With r2SCAN, we obtain for MgZr3N4 in Pm-3m an elastic Debye temperature of 760.3 K.

Calculations on Ba4Mg4AsP3O2 in Amm2 (-3% biaxial strain in the (010) plane) with HSE06 yield a longest distance from O to its first shell of neighbours of 2.146 Å and a strain normal to the (010) plane of 0.354 %.

Calculations on Li2ZnBr2I2 in P1 with PBEsol yield a mean electron effective mass of 0.36 electron masses.

With HSE06, we obtain for PbGe3SSe3 in Cm (-1.5% uniaxial strain along [010]) a theoretical smallest direct gap of 0.858 eV, an energy relative to the unstrained cell of 0.997 meV/atom and a uniaxial stress, positive in tension of -0.855 GPa.

Calculations on ReMoO6 in P4/mmm with revTPSS (remark: doubtful: it includes the strain energy of another functional's geometry) yield a formation energy of -1.59 eV per atom.

With PET-OMAD-S (machine-learned potential), we obtain for Mg2NiSe4 in Imma a shear modulus (Hill average) of 11.10 GPa, a Young's modulus (Hill average) of 31.28 GPa, a Poisson's ratio (Hill average) of 0.409, a longitudinal speed of sound in a polycrystal of 3.953 km/s, a transverse speed of sound in a polycrystal of 1.549 km/s and an elastic Debye temperature of 187.4 K.

Calculations on HfZrB4 in P6/mmm (-3% biaxial strain in the (10-10) plane) with OFR2 yield a density of states within about 0.2 eV of the Fermi level of 0.099 states/eV per atom, an energy relative to the unstrained cell of 37.49 meV/atom and a mean in-plane stress, positive in tension of -20.69 GPa.

With r2SCAN, we obtain for Y2TaCo2 in Immm a volume of 19.2 Å³ per atom.

Calculations on TiB3 in R-3m with LDA yield a theoretical band gap of 0.00 eV.

With HSE06, we obtain for NiAs-type BaO a bulk modulus of 73 GPa. Experiment gives BaO (rock salt, Fm-3m) a bulk modulus of 72 GPa (280 K, adiabatic, Hill average of single-crystal constants, ultrasonic pulse).

With mBEEF, we obtain for Sc2C3N6 in R-3c a theoretical smallest direct gap of 3.890 eV.

With SG4, we obtain for MgZn3SSe3 in P3m1 a formation energy of -0.76 eV per atom.

Calculations on CuGePS in R3m with PBEsol yield a formation energy of -0.26 eV per atom.

With r2SCAN-L, we obtain for Ge4SnSTe4 in R-3m (remark: doubtful: so small a gap may close between the k-points) a theoretical band gap of 0.04 eV.

With r2SCAN, we obtain for Nb5Mo3 in P4/mmm a lattice constant a of 3.232 Å, a lattice constant c of 13.02 Å, a density of 9.189 g/cm³, a mean distance to the nearest neighbour of 2.775 Å, a shortest distance from Nb to its first shell of neighbours of 2.766 Å and a longest distance from Nb to its first shell of neighbours of 3.329 Å.

Calculations on Ti4Co3IrP4 in P-43m with PBEsol yield an onset of strong absorption (10 per μm) of 2.072 eV, a reflectance at 589 nm of 52.01 %, a refractive index at 589 nm of 6.118, a refractive index at 193 nm of 1.966 and an extinction coefficient at 193 nm of 2.322.

Calculations on ScPd2Al3 in P6/mmm with PET-OMat-S (machine-learned potential) yield a shear modulus (Hill average) of 58.39 GPa, a Young's modulus (Hill average) of 150.2 GPa, an elastic constant C11 of 177.0 GPa, an elastic constant C12 of 69.68 GPa, an elastic constant C13 of 84.64 GPa and an elastic constant C33 of 239.3 GPa.

Calculations on WAs2 in C2/m (+2.4% biaxial strain in the (001) plane) with r2SCAN yield a volume of 17.6 Å³ per atom.

With SCAN, we obtain for MgNi2Te3 in P6322 (+1.6% biaxial strain in the (0001) plane, other dimensions held) a theoretical band gap of 0.00 eV.

Calculations on IrCo3Ni4Ge4 in P3m1 with r2SCAN yield a net magnetic moment of 0.35 μB per atom.

Calculations on Y3Ni3Cd2N2 in R-3m with PBEsol yield a volume of 16.1 Å³ per atom.

Calculations on KNa4Cl5 in Immm with mBEEF yield a theoretical smallest direct gap of 6.126 eV.

Calculations on CuFeBr2I2 in P1 with r2SCAN+rVV10 yield a largest spin moment on one atom of 3.714 μB.

Calculations on SrBa2As2 in P-3m1 with EV93 yield a hole mass (harmonic mean over directions) of 0.504 m_e.